Calculated properties

Q: What does r2SCAN on HSE06 geometries give for the complex formed by a carbon atom occupying an oxygen lattice site and a gallium atom occupying a silicon lattice site in quartz (SiO2) (P3_221) (charge -1, spin 1, about C1 symmetry, nucleus: Si with 3 O at 1.62 to 1.63 Å and 1 C at 1.77 Å, 1.77 Å from the atom with the most spin) (remark: the isotropic part lacks core polarization)?
A: The A_iso(²⁹Si) is 24.1 MHz and the axial component b of the ²⁹Si hyperfine tensor (A∥ = a + 2b) is 2.18 MHz.

Task: estimate the transition-state theory on ωB97M-V//r2SCAN+rVV10 with a CCSD(T) cluster correction result for the reaction Si2H6(g) + H* → SiH3* + SiH4(g) (exchange with a surface group; the molecule's Si atom gives one of its own H atoms to the leaving group, and takes the surface's) at a surface Ge atom next to Si on H-passivated Si(001)-(2×1) (2.36 nm² cell) (remark: not checked against measurements; a higher saddle may lie on the way).
Answer: base-10 logarithm of the rate constant (s⁻¹) at 800 °C, with the adsorbed state as the initial state 3.6 and base-10 logarithm of the rate constant (s⁻¹) at 1000 °C, with the adsorbed state as the initial state 5.1

Q: What does B2GP-PLYP-D3(BJ)//ωB97X-D3(BJ) give for the gas-phase dissociative electron attachment e⁻ + Cu(acac)(N2) → Cu(N2)⁻ + acac (acac: acetylacetonato) (remark: not checked against measurements)?
A: The thermochemical reaction threshold ΔE(0 K) is 3.28 eV.

Q: What does r2SCAN-D4//ωB97X-D3(BJ) give for the reactant complex of the gas-phase oxidative addition Co(CO)3 + H2O → CoH(OH)(CO)3 (doublet) (remark: not checked against measurements)?
A: The enthalpy relative to the separated reactants at 298 K is -48.6 kJ/mol.